Simulation summary

Bi4 O11 Ta2 [#2]
functional: derived from a search for surface states (r2SCAN)
bulk bandgap retention at the surface with a semilocal functional: 100 %

m-LaNbO4
functional: derived from a search for surface states (r2SCAN)
bulk bandgap retention at the surface with a semilocal functional: 99 %

γ-Si3N4 [Fd-3m]
functional: derived from a search for surface states (r2SCAN)
remark: may differ on a face or cut of like energy
bulk bandgap retention at the surface with a semilocal functional: 9 %

Ag2 Be1 S4 Sn1 [#121]
functional: derived from a search for surface states (r2SCAN+rVV10)
remark: may differ on a face or cut of like energy
bulk bandgap retention at the surface with a semilocal functional: 100 %

O20 Sb12 Sn1 [#197]
functional: derived from a search for surface states (r2SCAN)
remark: a learned potential puts a cut that couldn't be used 0.08 J/m² lower; the crystal distorts in a learned potential
bulk bandgap retention at the surface with a semilocal functional: 96 %

CaFe2O4-type SrY2O4
functional: derived from a search for surface states (r2SCAN)
bulk bandgap retention at the surface with a semilocal functional: 84 %

Pb2MgTeO6 [Fm-3m]
functional: derived from a search for surface states (r2SCAN)
remark: may differ on a face or cut of like energy; the crystal distorts in a learned potential
bulk bandgap retention at the surface with a semilocal functional: 98 %

ordered In0.25Ga0.75N [#8]
functional: derived from a search for surface states (r2SCAN)
remark: may differ on a face or cut of like energy
bulk bandgap retention at the surface with a semilocal functional: 50 %